When the (001) surface of β-LiSn (space group I41/amd) (10.7 Å film) is calculated with optPBE-vdW (remark: doubtful), the density of states within about 0.2 eV of the Fermi energy is 0.464 states/eV per atom.
We ran PBEsol on a (010) film of TiSi (about 8 Å thick, with Ta for the outermost Ti) and found that its density of states within about 0.2 eV of the Fermi energy is 0.708 states/eV per atom.
When the (001) surface of ReTe2 (space group Pa-3) (9.8 Å film) is calculated with vdW-DF2, the density of states within about 0.2 eV of the Fermi energy is 0.512 states/eV per atom.
When a sheet of HfMoSn2Se8 (space group C2/m) (2 layers) is calculated with HSE06 (remark: not the ground state), the density of states within about 0.2 eV of the Fermi energy is 0.093 states/eV per atom, the near-E_F spin polarization is 27.27 % and the highest spin moment of any atom is 1.579 μ_B.
When Hf3MnZr2 (space group Cmmm) is calculated with TM, the density of states within about 0.2 eV of the Fermi energy is 0.627 states/eV per atom.
We ran HSE06 on a (100)-oriented surface of IrSi3Th (space group I4mm) (d_slab = 4.2 Å) and found that its density of states within about 0.2 eV of the Fermi energy is 0.394 states/eV per atom.
We ran MS0 on a (110)-oriented surface of Co2TaTi (space group P4/mmm) (d_slab = 6.0 Å) and found that its density of states within about 0.2 eV of the Fermi energy is 0.977 states/eV per atom.
We ran PBEsol on a (100)-oriented surface of Fe2MnNi3 (space group C2/m) (d_slab = 7.4 Å) and found that its density of states within about 0.2 eV of the Fermi energy is 1.424 states/eV per atom, its near-E_F spin polarization is -19.59 % and its highest spin moment of any atom is 2.746 μ_B.
When Ag2Cu3Pt (space group R3m) is calculated with HSE06, the density of states within about 0.2 eV of the Fermi energy is 0.261 states/eV per atom.
When a (110)-oriented surface of full-Heusler NiRh2Sn (d_slab = 4.3 Å) is calculated with PBEsol+SOC, the density of states within about 0.2 eV of the Fermi energy is 1.368 states/eV per atom, the highest spin moment of any atom is 0.785 μ_B and the highest atom-resolved orbital moment m_L in absolute value is 0.076 μ_B.
When BaP2Pt2Y (space group P-3m1) is calculated with HSE12s, the density of states within about 0.2 eV of the Fermi energy is 0.168 states/eV per atom.
We ran HSE06 on a (11-20)-oriented surface of InSrZn2 (space group R3m) (d_slab = 4.4 Å) and found that its density of states within about 0.2 eV of the Fermi energy is 0.750 states/eV per atom.
We ran r2SCAN+rVV10 on a (001)-oriented surface of CoMoNi2 (space group Cmcm) (d_slab = 8.3 Å) and found that its density of states within about 0.2 eV of the Fermi energy is 0.824 states/eV per atom.
When a (10-10)-oriented surface of Hf2Si (space group P-62m) (d_slab = 6.3 Å) is calculated with v2-sregTM, the density of states within about 0.2 eV of the Fermi energy is 1.278 states/eV per atom.
When a (100)-oriented surface of Ge2Rh2U (space group P4/nmm) (d_slab = 8.3 Å) is calculated with PBEsol (remark: not the ground state), the density of states within about 0.2 eV of the Fermi energy is 1.583 states/eV per atom, the near-E_F spin polarization is 66.73 % and the highest spin moment of any atom is 1.742 μ_B.
We ran HSEsol on TaRu (space group Cmmm) and found that its density of states within about 0.2 eV of the Fermi energy is 0.646 states/eV per atom and its average Fermi velocity is 5.335 10⁵ m/s.